When an O atom (neighbours Zn at 1.96 Å (which has 4 O), In at 2.10 Å (6 O), Zn at 2.14 Å (4 O), In at 2.20 Å (6 O)) in a-InGaZnO4 model prepared by cooling at 270 K/ps (quenched, defect-free, sample ID 6, 1 eV broadening applied, energy calibrant: measured ZnO peak) is calculated with LAK with a full core hole on r²SCAN geometries (remark: not checked against measurements; a learned potential made the glass), the peak absorption cross section at the oxygen K edge (1st peak out of 2) is 0.99 Mb and the σ_abs at O K-edge peak 2 of 2 is 0.98 Mb.

We ran DD-PBE0 on HSE06 geometries on Os on Si's site in beta-Si3N4 (P63/m) (charge +2, spin 1, about Cs symmetry, nucleus: Si with 4 N at 1.70 to 1.78 Å, 2.96 Å from the atom with the most spin) (remark: the ground state is unsure; the isotropic part lacks core polarization) and found that its Fermi-contact hyperfine coupling a for silicon-29 is -13.9 MHz and its A_dip(²⁹Si) (A∥ = A_iso + 2A_dip) is -1.40 MHz.

When the P_{Ge}–V_{Ge} center in diamond-cubic Ge (at the measured lattice, charge 0, spin 1/2, about Cs symmetry, nucleus: Ge with 4 Ge at 2.44 to 2.47 Å, 4.18 Å from the atom with the most spin, mean of 2 alike) is calculated with DD-PBE0 on HSE06 geometries (remark: probably depends on the cell's size; sensitive to the k-mesh; rough, as it's sensitive to the k-mesh; the isotropic part lacks core polarization), the isotropic ⁷³Ge hyperfine constant is -6.07 MHz and the uniaxial part (A∥ − A_iso)/2 of the Ge-73 hyperfine tensor is -2.20 MHz.

When substitutional C on the Si site with added H near the Si4O5N2/Si(001) interface (3.5 Å deep in Si, measured from interface 1) is calculated with DFT-HSE06 (remark: one site in one model; not checked against measurements), the ΔE_rxn for passivation (ref. molecular H2, EF at Si midgap, neg. = exothermic) is 0.05 eV.